Computed values

Within DFT (r2SCAN), Nd2ZnPtO6 (P21/c) is found to have a G of 58 GPa and a Young modulus of 156 GPa.
umangite (Cu3Se2) was studied in DFT (r2SCAN), where its G equals 25 GPa and its Young modulus equals 67 GPa.